orthorhombic YScAl₂N₄ [Pmm2] was studied in PBE, where its hole conductivity effective mass (directional harmonic mean) equals 0.432 mₑ.
Within PBE, LaNbO4 [P-4m2] is found to have a hole conductivity effective mass (directional harmonic mean) of 8.486 mₑ.
Within LDA, beta-SnS (remark: doubtful: the gap is so narrow that the bands may be inverted) is found to have a hole conductivity effective mass (directional harmonic mean) of 0.116 mₑ. Experimentally, SnS (orthorhombic, Pnma) has a hole mass of 0.95 m_e (density-of-states).
cubic ZrO₂ was studied in PBEsol, where its hole conductivity effective mass (directional harmonic mean) equals 0.698 mₑ.
wurtzite ZnO [P6₃mc] was studied in PBE, where its hole conductivity effective mass (directional harmonic mean) equals 0.447 mₑ. In the lab, ZnO (P63mc) shows a hole mass of 0.59 m_e (wurtzite).
PbZnF4 [Cmc21] was studied in AM05 (remark: doubtful), where its hole conductivity effective mass (directional harmonic mean) equals 4.929 mₑ.
rhombohedral ordered AlAs₀.₇₅Sb₀.₂₅ [R3m] (+2.4% equibiaxial strain in (101̄0)) was studied in PBE, where its hole conductivity effective mass (directional harmonic mean) equals 0.241 mₑ.
Within r2SCAN, trigonal ordered Mg₀.₂₅Cd₀.₂₅Zn₀.₅O [P3m1] is found to have a hole conductivity effective mass (directional harmonic mean) of 0.707 mₑ.
monoclinic AgBiCl₄ [C2/m] was studied in vdW-DF-C09 (remark: doubtful), where its hole conductivity effective mass (directional harmonic mean) equals 1.688 mₑ.
rhombohedral Cs₂MgS₂O₆ [R3̄m] was studied in PBEsol (remark: doubtful), where its hole conductivity effective mass (directional harmonic mean) equals 5.138 mₑ.
Within PBE+D3(BJ), hexagonal ordered WSe₁.₅Te₀.₅ [P6̄m2] (P3m1 chemical order, 15% hetero-pairs) is found to have a hole conductivity effective mass (directional harmonic mean) of 0.602 mₑ, a Voigt–Reuss–Hill shear modulus of 44.27 GPa, an E_Hill of 105.1 GPa, a highest Γ-point phonon frequency of the simulation cell of 300.6 1/cm, a ΔE relative to the P3̄m1 ordered structure (20% unlike pairs) of -0.288 meV per atom and a VRH Poisson's ratio of 0.187.
Within PBE, hexagonal La₂LuAlO₆ [P6̄m2] is found to have a hole conductivity effective mass (directional harmonic mean) of 2.241 mₑ.
Within PBEsol, CdZrO3 [R3c] (+1% biaxial strain in the (10-10) plane, other dimensions held) is found to have a hole conductivity effective mass (directional harmonic mean) of 2.218 mₑ and an average in-plane stress (σ_xx + σ_yy)/2 (tensile > 0) of 3.626 GPa.
trigonal ScYN₂ [P3m1] was studied in WC, where its hole conductivity effective mass (directional harmonic mean) equals 0.437 mₑ.
monoclinic YTaO₄ [P2₁] was studied in PBE, where its hole conductivity effective mass (directional harmonic mean) equals 1.843 mₑ.
Within rVV10, trigonal BiGe₂SbTe₅ [P3m1] is found to have a hole conductivity effective mass (directional harmonic mean) of 0.084 mₑ.
Within r2SCAN, orthorhombic BaHfTi₂O₇ [Imma] (under an applied pressure of 16 GPa) is found to have a hole conductivity effective mass (directional harmonic mean) of 0.758 mₑ.
Within PBE, rhombohedral ordered Mg₀.₁₂₅Zn₀.₈₇₅O [R3m] (-1% equibiaxial strain in (101̄0)) is found to have a hole conductivity effective mass (directional harmonic mean) of 0.515 mₑ, an E(ε) − E(0) of 1.538 meV per atom and an average in-plane stress (σ_xx + σ_yy)/2 (tensile > 0) of -1.833 GPa.
Within PBE, rhombohedral ordered LiTa₀.₅Nb₀.₅O₃ [R3] (+0.75% equibiaxial strain in (112̄0)) is found to have a hole conductivity effective mass (directional harmonic mean) of 2.018 mₑ.
Within PBEsol, rhombohedral ordered Hg₀.₄Zn₀.₆S₀.₈Se₀.₂ [R3m] is found to have a hole conductivity effective mass (directional harmonic mean) of 0.194 mₑ.
cubic Rb₂BiNbO₆ [Fm3̄m] was studied in r2SCAN (remark: doubtful), where its hole conductivity effective mass (directional harmonic mean) equals 1.440 mₑ.
Within LDA, monoclinic SnBr₄ [P2₁/c] (remark: doubtful) is found to have a hole conductivity effective mass (directional harmonic mean) of 2.178 mₑ.
Within PBE, tetragonal ordered Hf₀.₅Zr₀.₅GeO₄ [I4̄] (remark: doubtful) is found to have a hole conductivity effective mass (directional harmonic mean) of 1.484 mₑ.
Within PBEsol, a two-dimensional crystal of In₂GaSb₃S₉ is found to have a hole conductivity effective mass (directional harmonic mean) of 0.502 mₑ.